CaCuSn (Imm2), r2SCAN-optimized geometry with lattice parameters a < c < b by LAK + Boltzmann transport with a constant mean free path (remark: the same calculation in r2SCAN missed its lab check; so anisotropic that a polycrystal's value can lie far from the mean) => ordinary RH at 295 K (H ∥ a, low-field limit, negative if electron-like) 4.25 ×10⁻¹⁰ m³/C, low-field Hall coefficient R0 for H ∥ b at T = 295 K 6.02 ×10⁻¹⁰ m³/C, ordinary Hall coefficient R0 in the low-field limit (T = 295 K, H ∥ c, negative for electrons) 3.73 ×10⁻¹⁰ m³/C, directionally averaged low-field Hall coefficient R0 at T = 295 K 4.67 ×10⁻¹⁰ m³/C